DFT results

formula & symmetry & case & method & remark & result \\
\hline
monoclinic HfO2 & P2_1/c & yttrium-niobium pair (YHf–NbHf), charge -1, spin 1/2, about C1 symmetry, nucleus: O with 1 Hf at 2.01 Å, 1 Nb at 2.02 Å and 1 Y at 2.27 Å, 2.02 Å from the atom with the most spin & r²SCAN on HSE06 geometries & in a test radical the isotropic part was over 25% off the all-electron value & Fermi contact hyperfine coupling a_iso of ¹⁷O -0.62 MHz; uniaxial hyperfine constant b of the oxygen-17 nucleus (A∥ = a + 2b) -4.51 MHz \\
α-Al2O3 & R-3c & Ga on Al's site next to La on Al's site, charge +2, spin 1, about C1 symmetry, nucleus: O with 3 Al at 1.86 to 1.95 Å, 1 O at 2.11 Å and 1 La at 2.23 Å, 5.31 Å from the atom with the most spin & hybrid DFT (HSE06) & - & Fermi contact hyperfine coupling a_iso of ¹⁷O -35.6 MHz; uniaxial hyperfine constant b of the oxygen-17 nucleus (A∥ = a + 2b) -28.5 MHz; quadrupolar coupling constant χ of oxygen-17 -4.91 MHz; nuclear quadrupole coupling asymmetry η 0.35; local spin population from Voronoi analysis 0.332 electrons; atomic s spin population ρs (PAW sphere) 0.011 electrons \\